Simulation summary

Compound & Symmetry & System & Functional & Remark & Result \\
\hline
WMo2Al8 & C2/m & - & r²SCAN & - & density of electronic states g(E) within roughly 0.4 eV on either side of the Fermi level 0.165 states/eV per atom \\
Sr2CuO3 & Immm & Ta substituting for Cu, 1 in 5 & r²SCAN & - & density of electronic states g(E) within roughly 0.4 eV on either side of the Fermi level 0.158 states/eV per atom \\
PuRh3 & Pm-3m & Sn substituting for Rh, 1 in 24 & HISS & - & density of electronic states g(E) within roughly 0.4 eV on either side of the Fermi level 0.436 states/eV per atom; spin polarisation near the Fermi level 34.37 %; cell spin magnetic moment 20.71 Bohr magnetons; largest on-site spin moment 4.236 Bohr magnetons \\
HfPt4Se10 & P-3m1 & neutral Se vacancy defect (site 1 of 5), 45-atom cell & r2SCAN+D3(BJ) & - & density of electronic states g(E) within roughly 0.4 eV on either side of the Fermi level 0.197 states/eV per atom \\
YAg6Al4 & P-6m2 & - & LDA & - & density of electronic states g(E) within roughly 0.4 eV on either side of the Fermi level 0.342 states/eV per atom \\
In4SSe2Te3 & Cm & - & SOGGA & - & density of electronic states g(E) within roughly 0.4 eV on either side of the Fermi level 0.190 states/eV per atom \\
Ta12MoW5 & Cm & middle pair & HSE06 & - & density of electronic states g(E) within roughly 0.4 eV on either side of the Fermi level 0.797 states/eV per atom \\
V3MoB4 & Pm & - & LDA & - & density of electronic states g(E) within roughly 0.4 eV on either side of the Fermi level 0.393 states/eV per atom \\
TaPdCu4 & F-43m & vanadium on the Ta site, 1 in 4 & OFR2 & doubtful: the average over energy may be far from the value at the Fermi level itself, and can even change the other way & density of electronic states g(E) within roughly 0.4 eV on either side of the Fermi level 0.532 states/eV per atom \\
CaRh2GaSi & I4mm & Sn on the Ga site, 1 in 5 & BEEF-vdW & - & density of electronic states g(E) within roughly 0.4 eV on either side of the Fermi level 0.408 states/eV per atom \\
Zr6CuSb2 & P-62m & - & PBEsol & - & density of electronic states g(E) within roughly 0.4 eV on either side of the Fermi level 0.847 states/eV per atom \\
Y3PtGa3 & P-1 & Ge on the Ga site (next to 1 Ga and 3 Pt), 1 in 12 & optB88-vdW & - & density of electronic states g(E) within roughly 0.4 eV on either side of the Fermi level 0.678 states/eV per atom \\
TiPdNiAl & F-43m & neutral Ti vacancy defect, 32-atom cell & mBEEF & - & density of electronic states g(E) within roughly 0.4 eV on either side of the Fermi level 0.621 states/eV per atom \\
Ba6Au2Al & Fmmm & - & r²SCAN & - & density of electronic states g(E) within roughly 0.4 eV on either side of the Fermi level 0.850 states/eV per atom \\
LaNb2Al4 & I4/mmm & vanadium on the Nb site, 1 in 8 & r2SCAN+SOC & - & density of electronic states g(E) within roughly 0.4 eV on either side of the Fermi level 0.689 states/eV per atom \\
La3CoBi & R-3m & Ru on the Co site, 1 in 7 & r²SCAN & - & density of electronic states g(E) within roughly 0.4 eV on either side of the Fermi level 0.861 states/eV per atom \\
HfZrTa2Te8 & P-3m1 & neutral Ta vacancy, 36-atom cell & rVV10 & - & density of electronic states g(E) within roughly 0.4 eV on either side of the Fermi level 0.508 states/eV per atom \\
Ru3Pt5 & P4/mmm & - & r²SCAN & - & density of electronic states g(E) within roughly 0.4 eV on either side of the Fermi level 1.249 states/eV per atom \\
Zr3AlS & Cmcm & neutral Al-on-Zr antisite (15-fold site), 30-atom cell & AM05 & - & density of electronic states g(E) within roughly 0.4 eV on either side of the Fermi level 0.662 states/eV per atom \\
Nb2Ni2GeSi & P4mm & Ta on the Nb site (next to 4 Ge, 4 Nb, 4 Ni and 1 Si), 1 in 8 & vdW-DF-cx & - & density of electronic states g(E) within roughly 0.4 eV on either side of the Fermi level 0.701 states/eV per atom \\
B2 RhAl & - & Ru on the Al site, 3.12% Ru & WC & - & density of electronic states g(E) within roughly 0.4 eV on either side of the Fermi level 0.382 states/eV per atom \\
Mg8Ag2In & Imm2 & Ga substituting for In, 1 in 4 & HSE12s & - & density of electronic states g(E) within roughly 0.4 eV on either side of the Fermi level 0.284 states/eV per atom \\
Ta2Nb3VC3 & P3m1 & Ti on the vanadium site, 1 in 4 & PBEsol & - & density of electronic states g(E) within roughly 0.4 eV on either side of the Fermi level 0.496 states/eV per atom \\
TiNbCo5Al & P4/mmm & neutral Nb-on-Ti antisite, 32-atom cell & SOGGA11 & - & density of electronic states g(E) within roughly 0.4 eV on either side of the Fermi level 0.679 states/eV per atom; spin polarisation near the Fermi level -11.84 %; cell spin magnetic moment 2.047 Bohr magnetons; largest on-site spin moment 0.312 Bohr magnetons \\
Cs2MoBr6 & Fm-3m & Te on the Br site, 1 in 24 & AM05 & - & density of electronic states g(E) within roughly 0.4 eV on either side of the Fermi level 0.384 states/eV per atom; spin polarisation near the Fermi level 96.98 %; cell spin magnetic moment 7 Bohr magnetons; largest on-site spin moment 1.748 Bohr magnetons \\
Sr2Pd3Au3Ga2 & C2/m & - & LDA & - & density of electronic states g(E) within roughly 0.4 eV on either side of the Fermi level 0.402 states/eV per atom \\
Zr2AgSe4 & I41/amd & Au on the Ag site, 1 in 4 & MS-PBEl & - & density of electronic states g(E) within roughly 0.4 eV on either side of the Fermi level 0.433 states/eV per atom \\
Mg4Ag5Bi & P4/mmm & Sn substituting for Bi, 1 in 4 & r²SCAN & doubtful & density of electronic states g(E) within roughly 0.4 eV on either side of the Fermi level 0.251 states/eV per atom \\
Sc4BiSe3 & Pmmm & neutral Se vacancy defect (site 1 of 2), 32-atom cell & r²SCAN & - & density of electronic states g(E) within roughly 0.4 eV on either side of the Fermi level 0.604 states/eV per atom \\
6R-TaS2 & R3m & Cu substituting for Ta (site 1 of 2), 1 in 8 & rVV10 & - & density of electronic states g(E) within roughly 0.4 eV on either side of the Fermi level 0.534 states/eV per atom \\
Zr2PtNiGe4 & Pm & - & LDA & - & density of electronic states g(E) within roughly 0.4 eV on either side of the Fermi level 0.465 states/eV per atom \\
Sc2NO & R-3m & - & r²SCAN & - & density of electronic states g(E) within roughly 0.4 eV on either side of the Fermi level 0.259 states/eV per atom \\